Simulation summary

rhombohedral NaN₃ in R-3m, No. 166, +1% uniaxial strain along [0001]
functional: PBEsol
electron effective mass m*: 1.48 m_0